| formula | symmetry | method | orientationally averaged effective hole mass (harmonic average) [m_e] |
|---|---|---|---|
| MgThBr6 | C2/m, #12 | optB86b-vdW | 1.538 |
| BeHgZnSe3 | Imm2 | DFT-LDA | 0.179 |